| crystal | system | theory | remark | oxygen-17 quadrupolar coupling C_Q [MHz] |
|---|---|---|---|---|
| amorphous phase of In-Ga-Zn-O with 1:3:6 cation stoichiometry | O atom (bonded to 1 Ga and 3 Zn at 1.83 to 2.40 Å), undefected host, quenched structure no. 5 | r²SCAN with semicore states | such values missed their lab check; a learned potential made the glass | 3.23 |
| amorphous Ga-Zn mixed oxide with a molar Ga-to-Zn ratio of 2:1 | O atom (bonded to 1 Ga and 2 Zn at 1.80 to 1.93 Å), undefected host, quenched structure no. 8 | LAK on r²SCAN geometries | such values missed their lab check; a learned potential made the glass; the sign means little, as η is near 1 | -3.53 |